| Compound | Space group | Method | E<sub>form</sub> [eV per atom] | experimental value |
|---|---|---|---|---|
| ZrTiF<sub>6</sub> | R-3m | r²SCAN+U | -3.77 | - |
| CsCN<sub>5</sub> | P2<sub>1</sub>/c | r²SCAN | 0.03 | - |
| K<sub>4</sub>ZnAs<sub>2</sub> | R-3m | r²SCAN+rVV10 | -0.57 | - |
| Hf2SiP3 | P-4m2 | r²SCAN | -0.93 | - |
| HgIn<sub>2</sub>NpI<sub>6</sub> | R3 | r²SCAN+U | -0.74 | - |
| Ba<sub>2</sub>RhPt | R3m | r²SCAN+rVV10 | -0.51 | - |
| Mg<sub>2</sub>Pd<sub>3</sub>Ag | P4/mmm | r²SCAN | -0.53 | - |
| Y<sub>4</sub>IrAl<sub>3</sub> | Pmm2 | r²SCAN | -0.58 | - |
| Rb<sub>2</sub>NaReO<sub>4</sub> | I-4 | r²SCAN | -1.80 | - |
| Sr<sub>2</sub>ZnAsP | P2<sub>1</sub>/m | r²SCAN+rVV10 | -1.07 | - |
| Zn2SiTe4 | I-42m | r²SCAN+rVV10 | -0.33 | - |
| VHO | F-43m | r²SCAN | -1.51 | - |
| CdI<sub>3</sub> | C2 | r²SCAN+rVV10 | -0.50 | - |
| Hf4InC3 | P63/mmc | r²SCAN | -0.97 | - |
| tantalum hemicarbide | P-31m | r²SCAN | -0.64 | Ta2C (P-3m1): formation enthalpy -51 kcal/mol (298 K) |
| SrPd6Sn4 | P-6m2 | r²SCAN | -0.62 | - |
| Ba<sub>2</sub>Cu<sub>3</sub>Au | Fmmm | r²SCAN | -0.23 | - |
| BaSrPd4Ge2 | P-6m2 | r²SCAN | -0.68 | - |
| YScAu | P-62m | r²SCAN | -0.71 | - |
| RbCuICl<sub>6</sub> | C2 | r²SCAN+rVV10 | -0.89 | - |
| C<sub>8</sub>H<sub>10</sub>N<sub>4</sub>NiO<sub>6</sub> | P2<sub>1</sub>/c | r²SCAN+rVV10 | -0.52 | - |
| CaTi<sub>8</sub>S<sub>16</sub> | P-3m1 | r²SCAN+rVV10 | -1.62 | - |
| Sc<sub>3</sub>RhInAl<sub>2</sub>Ge<sub>2</sub> | Amm2 | r²SCAN | -0.85 | - |
| AuZnSb<sub>2</sub> | Cm | r²SCAN | 0.00 | - |